DFT results

At the AMSET without the carriers' screening of phonons (r2SCAN's bands fitted to HSE06's, with spin-orbit coupling) level, monoclinic ScBiSe3 (space group P21/m) shows a μ_e (AMSET, 600 K) of 14 cm² V⁻¹ s⁻¹, an n-type PF_max at 600 K calculated with AMSET of 3.6 μW/(cm K²), a thermoelectric power from AMSET for 10¹⁹ electrons/cm³ at 600 K of -319 μV K⁻¹, a peak n-type ZT at 600 K with an assumed lattice thermal conductivity of 0.19, an AMSET-calculated n-type mobility at 600 K along the axis with the second-highest mobility of 18 cm² V⁻¹ s⁻¹ and a polar optical phonon scattering rate of electrons in the pure crystal at 600 K of 225.4 per ps.
According to AMSET without the carriers' screening of phonons (r2SCAN's bands fitted to HSE06's, with spin-orbit coupling), MgCdTe2 (space group P-4m2) has a μ_e (AMSET, 600 K) of 108 cm² V⁻¹ s⁻¹, an n-type PF_max at 600 K calculated with AMSET of 3.8 μW/(cm K²), a thermoelectric power from AMSET for 10¹⁹ electrons/cm³ at 600 K of -167 μV K⁻¹, a peak n-type ZT at 600 K with an assumed lattice thermal conductivity of 0.19, an AMSET-calculated n-type mobility at 600 K along the axis with the second-highest mobility of 112 cm² V⁻¹ s⁻¹ and a polar optical phonon scattering rate of electrons in the pure crystal at 600 K of 93.6 per ps.